Computed values

P<sub>2</sub>Pd<sub>3</sub>S<sub>8</sub> (space group P-3m1) was studied in PBE+D3(BJ), where its mean electron effective mass equals 1.08 electron masses.